{"compound": "MoMnSr₂O₆", "space_group": "P2₁/c, #14", "method": "r2SCAN+U", "mean free path at which the normalized cumulative κ_ph reaches 0.5 at 300 K in r²SCAN+U BTE calculations [nm]": 20.8, "four-phonon scattering fraction for heat-carrying modes at 300 K from the Boltzmann transport equation with r2SCAN+U [%]": 11.9, "enhancement of lattice thermal conductivity by isotopic purification at 300 K (r2SCAN+U) [%]": 0.2}